[r²SCAN+rVV10] Ca₃AlBi₃ (No. 64): nearest-neighbour Al–Bi distance = 2.73 Å, nearest-neighbour Ca–Al distance = 3.17 Å, nearest-neighbour Ca–Bi distance = 3.20 Å
[r²SCAN+rVV10] C₉H₁₁ClN₆O₂ (No. 4): nearest-neighbour C–H distance = 1.08 Å, nearest-neighbour C–O distance = 1.21 Å, N–N nearest-neighbor distance = 1.26 Å, nearest-neighbour C–N distance = 1.32 Å, nearest-neighbour C–Cl distance = 1.81 Å
[r²SCAN] BaAl₂TiO₆ (No. 15): nearest-neighbour Ti–O distance = 1.81 Å, nearest-neighbour Al–O distance = 1.82 Å, nearest-neighbour Ba–O distance = 2.67 Å
[r²SCAN+U] Na3Fe2SnO6 (C2): nearest-neighbour Fe–O distance = 2.05 Å, nearest-neighbour Sn–O distance = 2.08 Å, nearest-neighbour Na–O distance = 2.34 Å
[r²SCAN] Y₃RhPt₂GaSn₂ (No. 38): nearest-neighbour Rh–Ga distance = 2.65 Å, nearest-neighbour Rh–Sn distance = 2.73 Å, nearest-neighbour Pt–Ga distance = 2.82 Å, nearest-neighbour Y–Pt distance = 2.92 Å
[r²SCAN] La₃Ni₂Cu₉ (No. 71): Cu–Cu nearest-neighbor distance = 2.44 Å, nearest-neighbour Ni–Cu distance = 2.50 Å, nearest-neighbour La–Cu distance = 2.88 Å, nearest-neighbour La–Ni distance = 2.93 Å
[r²SCAN] Sr2GaAlS5 (Cmc21): nearest-neighbour Ga–S distance = 2.22 Å, nearest-neighbour Al–S distance = 2.25 Å, nearest-neighbour Sr–S distance = 2.97 Å
[r²SCAN] La₂PuTaN₅ (No. 36): nearest-neighbour Ta–N distance = 1.92 Å, nearest-neighbour Pu–N distance = 2.28 Å, nearest-neighbour La–N distance = 2.50 Å
[r²SCAN] HfTiAl₂ (No. 123): Al–Al nearest-neighbor distance = 2.89 Å, nearest-neighbour Hf–Ti distance = 2.89 Å
[r²SCAN] YAs₂O₄Cl (No. 90): nearest-neighbour As–O distance = 1.74 Å, nearest-neighbour Y–O distance = 2.25 Å, nearest-neighbour As–Cl distance = 2.92 Å, nearest-neighbour Y–Cl distance = 3.14 Å
[r²SCAN] TaCoNi4 (F-43m): Ni–Ni nearest-neighbor distance = 2.30 Å, nearest-neighbour Co–Ni distance = 2.71 Å, nearest-neighbour Ta–Ni distance = 2.72 Å
[r²SCAN] La₃Ni₈In (No. 160): Ni–Ni nearest-neighbor distance = 2.50 Å, nearest-neighbour La–Ni distance = 2.91 Å, nearest-neighbour Ni–In distance = 2.91 Å
[r²SCAN+rVV10] Cs2CeCl4F2 (C2/m): nearest-neighbour Ce–F distance = 2.09 Å, nearest-neighbour Ce–Cl distance = 2.66 Å, nearest-neighbour Cs–F distance = 3.00 Å
[r²SCAN+U] Zn2Mn3O8 (P63mc): nearest-neighbour Mn–O distance = 1.86 Å, nearest-neighbour Zn–O distance = 1.91 Å
[r²SCAN] EuPtSn (Pnma): nearest-neighbour Pt–Sn distance = 2.73 Å, nearest-neighbour Eu–Pt distance = 3.09 Å
[r²SCAN] SrMg9Ag2 (I41/amd): nearest-neighbour Mg–Ag distance = 2.88 Å, nearest-neighbour Sr–Mg distance = 3.74 Å